DFT results

Ga2Lu (space group P6/mmm, no. 191) by mBEEF => V/N 18.6 A^3/atom